Simulation summary

We ran r²SCAN molecular dynamics on one impact of a neutral 50 eV Ar atom on chlorinated monoclinic HfO2(-111), with 2.3 terminal Cl and 6.9 bridging Cl per nm² (incident along the normal, aimed at a point 0.1 Å from the middle of the widest gap between the top atoms, on a line that passes 0.14 Å from O 0.6 Å below the top and 1.89 Å from Hf 0.1 Å below the top, slab at 0 K, depths below the host's highest atom, negative above it) (remark: one trajectory, not a mean) and found that its increase in potential energy at t = 0.8 fs is -0.02 eV, its increase in potential energy at t = 5 fs is 0.04 eV, its increase in potential energy at t = 9.2 fs is 0.47 eV, its increase in potential energy at t = 13.4 fs is 1.91 eV, its increase in potential energy at t = 17.7 fs is 4.63 eV and its increase in potential energy at t = 22.2 fs is 7.62 eV.
When one impact of a neutral 25 eV Ar atom on SiO2(101) (α-cristobalite), 4.9 nm⁻² single silanols + 2.5 nm⁻² added HCl (incident along the normal, aimed at a point 0.1 Å from the highest Si atom, on a line that passes 1.16 Å from H 0.5 Å above the top and 0.81 Å from O 0.1 Å below the top, slab at 0 K, depths below the host's highest atom, negative above it) is calculated with r²SCAN molecular dynamics (remark: the total energy wasn't well conserved; one trajectory, not a mean), the increase in potential energy at t = 346 fs is 4.93 eV and the increase in potential energy at t = 508 fs is 3.46 eV.
When one impact of a neutral 50 eV Ar atom on Si(111):CH3 (1 ML, atop every top Si) (0° incidence, line of flight 1.03 Å from a H atom sitting 2.3 Å above the top and 1.30 Å from another H atom sitting 2.3 Å above the top, T_slab = 0 K, depths below the topmost host atom (negative above)) is calculated with r²SCAN molecular dynamics (remark: one trajectory, not a mean), the increase in potential energy at t = 0.8 fs is -0.02 eV, the increase in potential energy at t = 5 fs is 0.18 eV, the increase in potential energy at t = 9.2 fs is 1.51 eV, the increase in potential energy at t = 13.5 fs is 5.03 eV, the increase in potential energy at t = 18 fs is 7.99 eV and the increase in potential energy at t = 22.7 fs is 7.41 eV.